Q: What does r2SCAN+rVV10 give for a Si atom (bonded to N and 3 C; one of 2 alike) of intact adsorbed SiMe3(NHSiMe3) on bare AlN(10-10) (coverage 0.59 per nm²) (remark: at best metastable, as a reacted form is lower)?
A: The bond length Si-N is 1.81 Å, the shortest bond length Si-C is 1.86 Å, the longest bond length Si-C is 1.88 Å and the height above the adsorbate-free surface's top heavy atom is 3.0 Å.

Task: estimate the r2SCAN+rVV10 result for a Si atom (in C4H13N2Si; bonded to H and 2 N, and to O of the surface) of the adsorbed product of the step O-H* + SiH(NMe2)3 → O-SiH(NMe2)2* + HNMe2 on hydroxylated α-Al2O3(0001) slab carrying 15.3 bridging OH groups per square nanometer of surface (coverage 0.73 per nm²) (remark: the product may have lower forms).
Answer: bond length Si-N 1.75 Å

Q: What does r2SCAN give for N on O's site next to Si on Y's site in cubic Y2O3 in Ia-3 (charge -2, C1 symmetry)?
A: The bond length Si-N (at the defect) is 1.714 Å and the net spin moment is 0 μB.